First-principles data

According to r2SCANh, MnTi$_{2}$O$_{4}$ (I4$_{1}$/a, no. 88) has a band gap by r2SCANh of 0.96 eV and an excess of the least direct gap over the band gap by r2SCANh of 0.14 eV.